DFT results

Formula & Symmetry & Case & Theory & Remark & Result \\
\hline
MnAl$_6$Ge$_2$ & P-62m & - & MACE-MPA-0 (machine-learned potential) & - & lowest q = 0 optical phonon frequency ν$_{opt}$ (minus sign if imaginary) 97.00 1/cm \\
Y$_3$CuAg$_2$Sn$_3$ & P-62m & - & PET-MAD-S 1.6 (machine-learned potential) & without LO-TO splitting & highest Γ-point phonon frequency 165 1/cm \\
Cu$_2$GeTe$_3$ & Imm2 & - & PBEsol & - & volume per atom 26 Å³ per atom \\
C$_{14}$H$_{16}$Cl$_2$N$_2$O$_6$ & P-1 & pressurized to 0.5 GPa & HSE06+D3 & - & theoretical E$_g$ 2.5 eV \\